rhombohedral graphite (C) (R-3m), +3.38% shear strain between [1-100] and [11-20] by optB88-vdW (remark: without LO-TO splitting) => maximum zone-center phonon frequency (no LO-TO splitting) 1575 cm-1; vs experimental value: unstrained C (diamond, Fd-3m): highest zone-centre phonon = 1332 cm⁻¹ (single crystal, T2g, Raman)